First-principles data

Compound  Case  Functional  Remark  Result
substitutional Ge at a top-layer Al site of the Al-terminated RuAl(100) surface  -  BEEF-vdW on rescaled rev-vdW-DF2 geometries  the same calculation in rev-vdW-DF2 missed its lab check on pure metals  substitutional formation energy E_form (Ge supplied by solid germanium, Al removed to solid aluminum) 0.54 eV; solute segregation energy (zero at the corresponding site 5.8 Å deep, negative where this site is more stable) -0.04 eV
aqueous conversion of [Zn(C6H5O7)(H2O)3]⁻ (octahedral, singlet, ligand bound by 1 alcohol OH and 2 carboxyl O, protonated at coordinated alcohol O) to [Zn(C6H5O7)(H2O)2]⁻ (trigonal bipyramidal, singlet, ligand bound by 1 alcohol OH and 2 carboxyl O, protonated at coordinated alcohol O)  balanced by liquid water; ligand, in any protonation state: citrate  LC-ωPBE-D3(BJ)/SMD//B3LYP-D4 with no outer waters  not checked against measurements  standard ΔG at 25 °C 0.6 kJ mol⁻¹
the gas-phase abstraction Ni(acac)2 + Cl → Ni(CH3C(O)CHC(CH2)O)(acac) + HCl  acac: acetylacetonate  r2SCAN-D4//ωB97X-D3(BJ)  the same calculation in ωB97M-V missed its lab check on transition metals' reaction enthalpies; a ground state's spin is unsure  ΔH_rxn at 298 K -58.6 kJ mol⁻¹
gaseous CO  name: carbon monoxide  ωB97X-D3(BJ)  -  ZPE 0.139 eV; ωe 2240 1/cm
gas-phase dissociative ionization e⁻ + ZrCpCl2 → ZrCl2 + Cp⁺ + 2 e⁻  -  CCSD(T)//ωB97X-D3(BJ)  not checked against measurements  thermochemical threshold Eth(0 K) 13.30 eV
α-cristobalite SiO2(101) with 4.9 single silanols per nm²  C atom (in C4H11NSi; bonded to 3 H and Si) of the adsorbed product of the step O-SiMe2(NMe2)* + H → O-SiMe(NMe2)(CH2)* + H2 (earlier: SiMe2(NMe2)2 binds at O-H and loses NMe2 as HNMe2), coverage 0.61 per nm²  r2SCAN+rVV10  the product may have lower forms  C–H bond length 1.09 angstrom; C–Si bond length 1.85 angstrom; height above the topmost non-hydrogen atom of the adsorbate-free surface 1.8 angstrom
Li and Al co-doped wurtzite ZnO (16.7% and 16.7% of cation sites, respectively)  0 GPa, Zn32Li8Al8O48 quasirandom supercell, single configuration  hybrid DFT (HSE06)  the same calculation in r2SCAN+rVV10 missed its lab check  ε∞,⊥ 3.35; ion-clamped dielectric constant parallel to c 3.41
an O vacancy near the interface of monoclinic HfO2(001) on amorphous SiO2  3.5 Å into the monoclinic HfO2 from interface 2, at a site bonded to 3 Hf  HISS  one site in one model; the same calculation in HSE06 missed its lab check  effective correlation energy U for defect charge q = -1 0.08 eV
Si–O bond-breaking step in the wet etching of SiO2 (modeled by the Si(OH)2F-OSiH3 cluster) by aqueous HF with acetic acid  associative route in 1 M pre-associated etchant with 3 extra explicit solvent waters  LC-ωPBE-D3(BJ)/SMD//B3LYP-D4  this method missed its lab check  effective activation Gibbs energy at 25 °C (maximum rise above the lowest preceding minimum, reactants included) 45.6 kJ mol⁻¹; log10 of the pseudo-first-order Eyring rate constant per bond in s⁻¹ at 25 °C and 1 mol/L preassociated etchant 4.8
Co at the Σ11 (113)[1-10] symmetric tilt grain boundary in fcc Rh  substituting for Rh, 1.19 solute atoms per nm²  r2SCAN + Landauer transport  this method missed its lab check on pure metals' clean boundaries; what a magnetic solute adds depends strongly on the functional; may not be converged  excess specific resistance relative to the clean boundary 0.031 fΩ m²; area-specific resistance 0.225 fΩ m²; mean electron reflection probability 34.7 %; conductance per area from the Landauer formula 1.542 ×10¹⁵ S/m²
gaseous imidazole  C atom (bonded to H and 2 N), isolated molecule  PBEsol ΔSCF on r2SCAN+rVV10 geometries  -  C 1s XPS binding energy on the vacuum scale with single-line experimental calibration 291.95 eV; C 1s binding energy shift relative to C bonded to 4 H in gas-phase CH4 1.11 eV
amorphous In-Ga-Zn-O (In:Ga:Zn = 3:1:2)  Zn atom (bonded to 4 O; 3.18 Å from the defect) at interstitial H (charge -1; as H on metal; nearest metals Ga at 1.6 Å, In at 2.2 Å, Zn at 3.2 Å, Zn at 3.3 Å and Zn at 3.3 Å)  LAK on r2SCAN geometries  such values missed their lab check; a learned potential made the glass; usually not the lowest form at this charge  electric quadrupole interaction constant C_Q(⁶⁷Zn) -7.4 MHz